DFT results

Rb2AuBr (Cmcm, No. 63) by r2SCAN+rVV10 → ΔE(VB1–VB2) 2.01 eV
Pd3AgZn4 (Pmmm, No. 47) by DFT (r2SCAN) → resistivity–mean free path product along the worst axis 13.0 ×10⁻¹⁶ Ω m²
Cs2NaTiF6 (C2/m, No. 12) by r2SCAN+U → separation of the two highest valence bands in the VBM spin channel 0.00 eV
CdS (Pmmn) by r2SCAN+rVV10 → mean Bader effective charge Q_B of Cd 0.94 e, mean Bader effective charge Q_B of S -0.94 e
BaNiP2O7 (P-1, No. 2) by r2SCAN+U → Pugh ratio (K/G) 1.73, longitudinal speed of sound 5.08 km/s, speed of sound (transverse waves) 2.90 km/s, mean sound velocity v_m 3.22 km/s, Debye characteristic temperature 408 K, minimum phonon thermal conductivity 1.1 W/m-K
C12H15F3N4O2Sn (P-1, No. 2) by r2SCAN+rVV10 → effective electron mass along a direction 2° from [010] 2.4 m₀, m_n* at 16° to the bc-plane normal 36 m₀
PdAu4Zn (C2/m, No. 12) by DFT (r2SCAN) → bare intraband plasma frequency ħω_p 7.02 eV, minimum unscreened plasma energy over polarizations 6.24 eV, −Re(ε)/Im(ε) at a wavelength of 633 nm 0.85, percentage of solar radiation absorbed by an opaque slab 29 %, visible light transmittance of a 10 nm film 34 %, hyperbolic bandwidth 0.00 eV
SrPtGe2 (Cmcm, No. 63) by DFT (r2SCAN) → Re ε_r at 633 nm wavelength -0.92, imaginary relative permittivity (2nk) at 633 nm 12